phosphorus at the coherent interface between Ir(111) and Ru(0001), one impurity atom per 0.77 nm², near-coincidence match of 1:1 surface cells, in-plane rotation 0°, misfit accommodated by straining the ruthenium 0.5% and 0.5% / RPBE (remark: not checked against measurements; an idealized interface, with no sites tried inside the Ru) / lowest segregation energy, referenced to a substitutional site in bulk Ir (negative values favour segregation) -0.05 eV
Mn at the coincidence interface of Ir(111) with bcc Ta(110), one solute atom per 0.77 nm², matched at 6:5 surface cells, rotated by 19.5°, Ta strained by 0.8% and -1.3% / GGA-PBEsol (remark: not checked against measurements; an idealized interface, with no sites tried inside the Ta) / lowest segregation energy, referenced to a substitutional site in bulk Ir (negative values favour segregation) 0.02 eV
Ru at the fcc Ir Σ9 (221)[11̄0] symmetric tilt GB, solute on the Ir site 0.6 Å away from the interface plane, boundary area of 0.89 nm² per solute atom / r²SCAN (remark: this method missed its lab check) / solute binding energy relative to a substitutional site in bulk Ir, negative if bound 0.19 eV
Mn at the Ir/TiN coincidence phase boundary with (111) planes facing each other and N-terminated TiN, one impurity atom per 1.02 nm², near-coincidence match of 16:13 surface cells, in-plane rotation 13.9°, misfit accommodated by straining TiN 0.8% and 0.8% / r²SCAN (remark: not checked against measurements; an idealized interface, with no sites tried inside the TiN) / lowest segregation energy, referenced to a substitutional site in bulk Ir (negative values favour segregation) -0.90 eV
Mn at the coincidence interface of Ir(111) with cubic (3C) SiC(111) terminated by Si, one impurity atom per 0.77 nm², near-coincidence match of 4:3 surface cells, in-plane rotation 30°, misfit accommodated by straining SiC 1.9% and 1.9% / RPBE (remark: not checked against measurements; an idealized interface, with no sites tried inside the SiC) / lowest segregation energy, referenced to a substitutional site in bulk Ir (negative values favour segregation) -0.24 eV
sulfur at the coincidence-lattice interface of iridium (111) with the nitrogen-terminated (0001) face of WC-type TaN, one impurity atom per 1.02 nm², near-coincidence match of 16:13 surface cells, in-plane rotation 13.9°, misfit accommodated by straining TaN 2.7% and 2.7% / r²SCAN (remark: not checked against measurements; an idealized interface, with no sites tried inside the TaN) / lowest segregation energy, referenced to a substitutional site in bulk Ir (negative values favour segregation) -2.50 eV
Al at the coincidence interface of Ir(111) with Al-terminated α-Al2O3(0001), one solute atom per 0.77 nm², matched at 3:1 surface cells, rotated by 30°, Al2O3 strained by -1.1% and -1.1% / GGA-PBEsol (remark: not checked against measurements; an idealized interface, with no sites tried inside the Al2O3; the cell's two interfaces act on each other across the thin layer) / lowest segregation energy, referenced to a substitutional site in bulk Ir (negative values favour segregation) -0.84 eV
O at the Ir(111)/N-terminated wurtzite AlN(0001̄) coincidence interface, most stable interstitial site that displaces no host atom, one solute atom per 0.77 nm², matched at 4:3 surface cells, rotated by 30°, AlN strained by 1% and 1% / r²SCAN (remark: not checked against measurements; an idealized interface, with no sites tried inside the AlN; a lower, rearranged form isn't counted) / solute binding energy relative to a substitutional site in bulk Ir, negative if bound -2.17 eV